At the DFT (LDA) level, LuGa3 (Pm-3m) shows a lowest ω$_{opt}$(Γ) (< 0 if imaginary) of 108.4 cm-1.
At the DFT-PBE level, trigonal GaInN$_{2}$ (P3m1, trigonal) shows a lowest ω$_{opt}$(Γ) (< 0 if imaginary) of 105.2 cm-1.
According to PET-OMat-S (machine-learned potential), trigonal CdAg$_{2}$Au (P3m1, trigonal) has a lowest ω$_{opt}$(Γ) (< 0 if imaginary) of 41.64 cm-1.
At the MACE-MPA-0 (machine-learned potential) level, orthorhombic Ta$_{2}$ZrNbSi$_{8}$ (Amm2, orthorhombic) shows a lowest ω$_{opt}$(Γ) (< 0 if imaginary) of 92.50 cm-1.
At the AM05 level, L10 InMg (biaxial ε$_{∥}$ = -2%, (110) plane) shows a lowest ω$_{opt}$(Γ) (< 0 if imaginary) of 145.2 cm-1.
According to RPBE, cubic perovskite MgKF$_{3}$ (+1% biaxial strain parallel to (110), zero out-of-plane strain) has a lowest ω$_{opt}$(Γ) (< 0 if imaginary) of 121.8 cm-1.
At the r²SCAN+D3(BJ)-ATM level, hexagonal MoTaS$_{4}$ (P$\bar{6}$m2, hexagonal) shows a lowest ω$_{opt}$(Γ) (< 0 if imaginary) of 23.60 cm-1.
According to PET-OMat-S (machine-learned potential), monoclinic AlIn$_{7}$P$_{6}$Sb$_{2}$ (Pm, monoclinic) has a lowest ω$_{opt}$(Γ) (< 0 if imaginary) of 27.24 cm-1.